DFT results

HfNb2Ge, (001) film, about 8 Å thick (on the ordered crystal's own axes), with Zr for the outermost Nb / GGA-PBEsol / mean distance to the nearest neighbour 2.724 Å / height between the outermost atoms 6.527 Å / distance from a replaced site to the nearest atom of the rest of the film 2.751 Å
PuSbTe (P4/nmm), (100) surface, 4.3 Å film / GGA-PBEsol / mean distance to the nearest neighbour 2.971 Å / distance between the film's outermost nuclei 3.698 Å / shortest distance between two atoms 2.912 Å
MnP-type WP (010) (Pnma), d_slab = 9.7 Å / r²SCAN / mean distance to the nearest neighbour 2.394 Å / distance between the film's outermost nuclei 8.305 Å / shortest distance between two atoms 2.312 Å
NbW2Mo (010) (Immm), d_slab = 9.0 Å / r²SCAN / mean distance to the nearest neighbour 2.692 Å / distance between the film's outermost nuclei 6.773 Å / shortest distance between two atoms 2.650 Å
CaMgGa2 (110) (Fm-3m), d_slab = 7.3 Å / r²SCAN / mean distance to the nearest neighbour 2.916 Å / distance between the film's outermost nuclei 5.539 Å / shortest distance between two atoms 2.790 Å
Mn2Rh3Ge (11-20) (P-3m1), d_slab = 4.2 Å / GGA-PBEsol / mean distance to the nearest neighbour 2.536 Å / distance between the film's outermost nuclei 2.329 Å / shortest distance between two atoms 2.523 Å
SnAsSe3 (R3m), sheet, 1 layer / r2SCAN+D3(BJ) / mean distance to the nearest neighbour 2.700 Å / height between the outermost atoms 6.620 Å / lattice constant a 3.843 Å
Ag4Cu3 (001) (C2/m), d_slab = 7.5 Å / r²SCAN / mean distance to the nearest neighbour 2.570 Å / distance between the film's outermost nuclei 5.971 Å / shortest distance between two atoms 2.461 Å